Computed values

orthorhombic ordered Hf0.2Zr0.8 (space group Immm), +2% biaxial strain in the (010) plane by HSE06 (remark: without LO-TO splitting) → highest optical phonon frequency at Γ 175 1/cm